Calculated properties

Compound; Space group; System; Method; Result
Au2Nb3 (001) surface; I4/mmm; slab: large; RPBE; "DFT (RPBE) adsorption energy for H* 0.09 eV; DFT (RPBE) adsorption energy for Cl* -0.67 eV; RPBE adsorption energy of H relative to that of Cl 0.76 eV"
CuInUS3; Cmcm; -; DFT-HSE06; calculated E_g^dir 1.90 eV
Fe5O21Sr9W; Cm; -; r2SCAN+U; E_f -2.55 eV atom⁻¹
Zn3Ge5Te9; P3m1; -; r2SCAN+rVV10; total magnetic moment per atom 0.00 μB per atom
CoGaS3; R3m; -; r2SCAN+rVV10; "shear modulus G 34 GPa; elastic modulus 85 GPa"
As2Cu2Zr (0001) surface; P-3m1; -; DFT-r2SCAN; E_vac − E_F 4.81 eV
Ca2Sb; I4/mmm; -; r2SCAN+rVV10; E_f -1.07 eV atom⁻¹
Al2MnNiO6; R3; -; r2SCAN+U; calculated bandgap energy 2.23 eV
GeMg2Ni3; R-3m; -; DFT-r2SCAN; E_f -0.35 eV atom⁻¹
O12SbW2Y3; Pc; -; DFT-r2SCAN; volume 12.7 Å³/atom
Rb3Zr2I6Br; C2/c; -; r2SCAN+rVV10; volume 39.1 Å³/atom
La2CuO2(O2)2; P-1; (101) surface; r2SCAN+U+rVV10; E_vac − E_VBM 6.10 eV